r2SCAN+rVV10 predicts that FrAuUTe3 (space group Cmcm) has an Au–Te nearest-neighbor distance of 2.74 Å, a U–Te nearest-neighbor distance of 3.05 Å and a Fr–Te nearest-neighbor distance of 3.88 Å.
r2SCAN gives HfIrPd2 (space group P4/mmm) a partial DOS of Hf 5d states at EF per eV and Hf atom of 0.25, a partial DOS of Ir 5d states at EF per eV and Ir atom of 1.15 and a partial DOS of Pd 4d states at EF per eV and Pd atom of 0.59.
r2SCAN gives Sr2Pd3In (space group R-3m) an ε′(633 nm) of -7.8 and an absorptive part ε2 of the complex permittivity for 633 nm light of 11.
r2SCAN+rVV10 shifted to the HSE06 gap predicts that KLiBaBr4 (space group P2_1/m) has a real part of the refractive index for E ∥ b at 589 nm of 1.78, a RI at 589 nm (almost normal to the bc plane) of 1.78 and a principal refractive index at 589 nm (axis inclined 6° to c) of 1.81.
r2SCAN predicts that SrAg2S2 (space group I4_1/amd) has a calculated Eg of 2.49 eV.
HSE06 predicts that Li2UO3 (space group Cmmm) has a max abs(m) in U atomic spheres of 1.66 μB.
r2SCAN gives Tm3Cu4Si4 (space group Immm) an average Bader charge of Tm of 1.58 e, an average Bader charge of Cu of -0.34 e and an average Bader charge of Si of -0.85 e.
r2SCAN gives CaPdF4 (space group I4/mcm) a C11 of 110 GPa, a C12 of 67.9 GPa, a C13 of 67.5 GPa, a C33 of 157 GPa, a C44 of 40.7 GPa and a C66 of 40.9 GPa.
r2SCAN+U+rVV10 predicts that C4H6CoO6 (space group P2_1/c) has a dE_g/dP of -18.4 meV/GPa, a calculated band-gap deformation potential dE_g/d ln V of 0.19 eV, a calculated change in the smallest direct energy gap per unit volumetric strain of 0.16 eV, a logarithmic derivative of the magnetic moment with respect to volume of 0.02 and a bulk modulus under hydrostatic loading of 10.5 GPa.
HSE06 predicts that Ba2PdH6 (space group Cmce) has a calculated direct gap Eg^dir of 2.56 eV and a calculated Eg^SOC of 2.51 eV.
r2SCAN predicts that Ca11Pd4Ag9 (space group Cmmm) has a partial DOS of Ca 3d states at EF per eV and Ca atom of 0.37, a partial DOS of Pd 4d states at EF per eV and Pd atom of 0.072 and a partial DOS of Ag 4d states at EF per eV and Ag atom of 0.026.
r2SCAN+U gives CaMn2Si4O12 (space group P1) an occupation n_3d per Mn atom of 4.9, a manganese 3d band centre (filled states only, valence band top at zero) of -3.92 eV, an occupation n_3p per Si atom of 0.9, a silicon 3p band centre (filled states only, valence band top at zero) of -5.72 eV, an occupation n_2p per O atom of 5.2 and an oxygen 2p band centre (filled states only, valence band top at zero) of -3.98 eV.